DFT results

At the r²SCAN+rVV10 level, a vertical stack of monolayer HfSe2 (top) and polar monolayer CuInP2Se6 (bottom) (HfSe2 on the polar layer's Cu-free face, √3×√3 on 1×1 cells twisted by 30°, polar layer strained to fit with its dipole pointing away from the interface) (remark: not checked against measurements) shows an interlayer binding energy of 16.54 meV/Å², an interlayer spacing between the facing atomic planes of 3.200 Å, an electrostatic potential step (vacuum above minus below) of -0.409 V and an electron transfer from the polar layer to HfSe2 of 1.05 ×10¹² cm⁻².
At the optB86b-vdW level, R-stacked bilayer WSe2 sliding from the AbA BcB to the AbA CaC configuration (anion sites in capitals, lowest plane first, at a biaxial strain of -2%) (remark: not checked against measurements; sensitive to the choice of valence shells) shows an interlayer binding energy of 24.91 meV/Å², a sliding barrier of 14.39 meV per unit cell, a sliding barrier per area of 1.592 meV/Å² and a peak interlayer shear stress of 431 MPa.
At the rev-vdW-DF2 level, a bilayer of α-In2Se3 (fourfold side down) sliding from AbBcA BaAcB to AbBcA CbBaC stacking (bottom-up stacking notation, uppercase anions) (remark: not checked against measurements; rough, as the gap is nearly or fully closed; a layer's own planes slip at some shifts, so it may keep its form only by symmetry; sensitive to the choice of valence shells) shows an interlayer binding energy (in AbBcA CbBaC stacking) of 16.99 meV/Å² and a peak interlayer shear stress (out of AbBcA CbBaC stacking) of 353 MPa.
At the r²SCAN+rVV10 level, a vertical stack of monolayer HfS2 (top) and polar monolayer CuInP2S6 (bottom) (HfS2 on the polar layer's Cu-free face, √3×√3 on 1×1 cells twisted by 30°, polar layer strained to fit with its dipole pointing away from the interface) (remark: not checked against measurements) shows an interlayer binding energy of 15.53 meV/Å², an interlayer spacing between the facing atomic planes of 3.110 Å, an electrostatic potential step (vacuum above minus below) of -0.526 V and an electron transfer from the polar layer to HfS2 of 1.03 ×10¹² cm⁻².
According to r²SCAN+rVV10, monolayer WSe2 on a polar monolayer of α-In2Se3-type In2S3 (2×2 on √3×√3 cells, rotated by 30°, the polar layer strained to fit, the polar layer's dipole towards WSe2, which lies on its fourfold side) (remark: not checked against measurements) has an interlayer binding energy of 14.76 meV/Å², an interlayer spacing between the facing atomic planes of 3.460 Å and an electron transfer from the polar layer to WSe2 of -0.60 ×10¹² cm⁻².
According to rev-vdW-DF2, monolayer PtSe2 on a polar monolayer of α-In2Se3-type Ga2S3 (1×1 on 1×1 cells, the polar layer strained to fit, the polar layer's dipole towards PtSe2, which lies on its fourfold side) (remark: not checked against measurements) has an interlayer binding energy of 17.44 meV/Å², an interlayer spacing between the facing atomic planes of 2.950 Å and an electrostatic potential step (vacuum above minus below) of 1.154 V.
According to r²SCAN+rVV10, an antiparallel bilayer of WSi2N4 sliding from AbBcBbA BaAcAaB to AbBcBbA CbBaBbC stacking (sites lettered from the bottom, anions in capitals) (remark: not checked against measurements) has an interlayer binding energy (in AbBcBbA BaAcAaB stacking) of 29.88 meV/Å², a sliding barrier (out of AbBcBbA BaAcAaB stacking) of 41.13 meV per unit cell, a sliding barrier per area (out of AbBcBbA BaAcAaB stacking) of 5.666 meV/Å², a sliding barrier (out of AbBcBbA CbBaBbC stacking) of 0.70 meV per unit cell and a peak interlayer shear stress (out of AbBcBbA BaAcAaB stacking) of 1192 MPa.
According to rev-vdW-DF2, monolayer H-MoTe2 on a polar monolayer of α-In2Se3-type Ga2S3 (1×1 on 1×1 cells, the polar layer strained to fit, the polar layer's dipole towards H-MoTe2, which lies on its fourfold side) (remark: not checked against measurements) has an interlayer binding energy of 19.44 meV/Å², an interlayer spacing between the facing atomic planes of 3.290 Å and an electrostatic potential step (vacuum above minus below) of 1.457 V.
According to r²SCAN+rVV10, a parallel bilayer of PtS2 sliding from AbC AbC to AbC BcA stacking (bottom-up stacking notation, uppercase anions) (remark: not checked against measurements) has an interlayer binding energy (in AbC AbC stacking) of 20.11 meV/Å², a sliding barrier (out of AbC AbC stacking) of 32.67 meV per unit cell, a sliding barrier per area (out of AbC AbC stacking) of 3.032 meV/Å², a sliding barrier (out of AbC BcA stacking) of 12.24 meV per unit cell and a peak interlayer shear stress (out of AbC AbC stacking) of 749 MPa.
According to optB86b-vdW, R-stacked bilayer WS2 sliding from the AbA BcB to the AbA CaC configuration (anion sites in capitals, lowest plane first, at a biaxial strain of -4%) (remark: not checked against measurements; sensitive to the choice of valence shells) has an interlayer binding energy of 25.60 meV/Å², a sliding barrier of 12.20 meV per unit cell, a sliding barrier per area of 1.523 meV/Å² and a peak interlayer shear stress of 438 MPa.
At the optB86b-vdW level, 2L-HfS2 (antiparallel, AbC AcB → AbC BaC sliding) (anion sites in capitals, lowest plane first, at a biaxial strain of +4%) (remark: not checked against measurements; sensitive to the choice of valence shells) shows an interlayer binding energy of 19.28 meV/Å², a sliding barrier of 13.05 meV per unit cell, a sliding barrier per area of 1.067 meV/Å² and a peak interlayer shear stress of 247 MPa.
According to rev-vdW-DF2, a vertical stack of monolayer MoS2 (top) and polar monolayer CuGaP2Se6 (bottom) ((2×2)/(1×1) supercell, lattice mismatch taken up by the polar layer, its dipole and Cu side facing MoS2) (remark: not checked against measurements) has an interlayer binding energy of 19.23 meV/Å², an interlayer spacing between the facing atomic planes of 3.290 Å and an electrostatic potential step (vacuum above minus below) of 0.164 V.